First-principles data

formula  space group  method  E$_{form}$ [eV atom⁻¹]  observed
Cu$_{5}$CrCl$_{12}$  No. 12  r2SCAN+U+rVV10  -0.88  -
Sn$_{4}$Sb$_{3}$Se  No. 65  r2SCAN+rVV10  -0.09  -
SrRhCuAs$_{2}$  No. 119  r2SCAN  -0.69  -
Rb(NH3)2Se  C2/c  r2SCAN+rVV10  -0.48  -
CaPdUO$_{6}$  No. 163  r2SCAN  -2.39  -
Pt$_{8}$Te  No. 139  r2SCAN  0.03  -
β-K2SO4-type Cs$_{2}$SeO$_{4}$  -  r2SCAN  -1.56  formation enthalpy -1140.4 kJ/mol (298 K, solution calorimetry)
Sc$_{2}$AgSn$_{4}$  No. 139  r2SCAN  -0.33  -
NiRuGe$_{4}$  No. 140  r2SCAN  -0.09  -
Ir$_{5}$CuGa$_{6}$  No. 10  r2SCAN  -0.36  -
ordered K$_{0.625}$Na$_{0.375}$Br  No. 166  r2SCAN+rVV10  -1.89  -
CuMo6Te6  C2  r2SCAN+rVV10  -0.24  -
Hf$_{4}$VBi$_{2}$  No. 140  r2SCAN  -0.27  -
Y$_{6}$InGe$_{2}$Se$_{3}$  No. 12  r2SCAN+rVV10  -1.49  -
LaNiSbH2  P63/mmc  r2SCAN  -0.77  -
Tl$_{2}$NpPu$_{2}$S$_{6}$  No. 12  r2SCAN+rVV10  -1.59  -
Ti$_{4}$C$_{2}$BiAs  No. 187  r2SCAN  -0.81  -
Y2CoPt4Ge3  P-4m2  r2SCAN  -0.86  -
cubic double perovskite Ba$_{2}$YTaO$_{6}$  -  r2SCAN  -3.48  -
WFe4Rh  F-43m  r2SCAN  0.07  -
Ba2GdUO6  C2/m  r2SCAN+U  -3.56  -
Ca$_{3}$Ni$_{7}$Ag$_{2}$  No. 166  r2SCAN  -0.07  -
Cu$_{7}$Ti$_{10}$S$_{20}$  No. 8  r2SCAN  -1.24  -
Y$_{2}$Rh$_{3}$ZnGa$_{4}$  No. 115  r2SCAN  -0.75  -
Rb$_{4}$Pu$_{3}$SnTe$_{8}$  No. 166  r2SCAN+rVV10  -1.25  -
LuU$_{2}$N$_{2}$Se$_{3}$  No. 139  r2SCAN  -1.84  -
Ba$_{4}$BiSbO$_{8}$  No. 65  r2SCAN  -2.41  -
Ni$_{14}$RhGe  No. 38  r2SCAN  -0.03  -
L12 Pt3Zn  Pm-3m  r2SCAN  -0.36  -
AlCr$_{4}$Te$_{8}$  No. 216  r2SCAN+rVV10  -0.44  -
Tl$_{6}$WO$_{12}$  No. 148  r2SCAN  -1.11  -
Sr$_{2}$Pd$_{2}$Pt  No. 71  r2SCAN  -0.72  -